Computed values

[r2SCAN+rVV10] amorphous InGaZnO4 with a surface OH density of 6.9 nm⁻², band of the Ga-O stretch of OH bonded to Ga and In (one mode per cell) at the reacting site after the step O-SiH2(NHtBu)* + H2O → O-SiH2(OH)* + tBuNH2 (earlier: SiH2(NHtBu)2 binds at O-H and loses NHtBu as tBuNH2), 1.2 nm² surface cell (remark: one small patch, and a learned potential made the glass; the product may have lower forms): bond length averaged over the stretching bonds = 1.893 Å, longitudinal interatomic force constant (Cartesian IFC) of the bond = 10.2 eV/Å²
[PBEsol] α-cristobalite SiO2(101) with 4.9 single silanols per nm², band of the Si-O stretch of OH bonded to Si (one mode per cell) at the reacting site after the step O-HfCl3* + MeOH → O-HfCl2(OMe)* + HCl (earlier: HfCl4 binds at O-H and loses Cl as HCl), 1.6 nm² cell (remark: the product may have lower forms): bond length averaged over the stretching bonds = 1.623 Å
[r2SCAN+rVV10] otherwise H-passivated Si(001)-(2×1) surface, band of the Si-Cl stretch of Cl bonded to Si (one mode per cell) at the reacting site before the step Cl* + H* → HCl(g) (with both atoms from the first of two neighbouring top atoms that aren't dimerised (SiH-Cl and GeH-H); each site atom also has an outer H), 2.4 nm² surface cell: bond length averaged over the stretching bonds = 2.072 Å, longitudinal interatomic force constant (Cartesian IFC) of the bond = 13.7 eV/Å²
[r2SCAN+rVV10] β-Si3N4(0001) (NH2: 6.0 nm⁻², NH: 6.0 nm⁻²), band of the symmetric N-H stretch of weakly hydrogen-bonded NH2 bonded to Si (3 modes per cell) at the reacting site before the step N-H* + Mo(NtBu)2(NMe2)2 → N-Mo(NtBu)2(NMe2)* + HNMe2, 1.5 nm² surface cell: bond length averaged over the stretching bonds = 1.011 Å, longitudinal interatomic force constant (Cartesian IFC) of the bond = 41.8 eV/Å², hydrogen-bonded H···N separation = 2.24 Å
[r2SCAN+rVV10] bare Ru(0001) surface, band of the Si-C stretch of CH3 bonded to Si (one mode per cell) at the reacting site after the step SiHMe3 → SiMe3* + H*, 1.0 nm² surface cell (remark: the product may have lower forms): bond length averaged over the stretching bonds = 1.887 Å, longitudinal interatomic force constant (Cartesian IFC) of the bond = 12.4 eV/Å², proportion of the band due to the named motion = 75 %
[r2SCAN+rVV10] bare Mo(110) surface, band of the symmetric C-H stretch of CH3 bonded to three Mo (one mode per cell) at the reacting site before the step Me* + H* → CH4 (earlier: CH4 dissociates at a bond to H), 1.1 nm² surface cell: bond length averaged over the stretching bonds = 1.120 Å, longitudinal interatomic force constant (Cartesian IFC) of the bond = 23.9 eV/Å²
[PBEsol] (0001)-oriented α-Al2O3 with a bare surface, band of the C-H stretch of CH3 bonded to N (the higher in wavenumber of 2 such; 2 modes per cell) at the reacting site after the step SiMe2(NMe2)2 → SiMe2(NMe2)* + NMe2*, 1.4 nm² surface cell (remark: other bonds also changed, which the equation doesn't show; the product may have lower forms): bond length averaged over the stretching bonds = 1.105 Å
[rev-vdW-DF2] non-crystalline HfO2 with fluorine at an areal density of 6.7 atoms/nm², band of the antisymmetric Hf-F stretch of F bonded to two Hf (one mode per cell), 1.2 nm² surface cell (remark: one small patch, and a learned potential made the glass): bond length averaged over the stretching bonds = 2.132 Å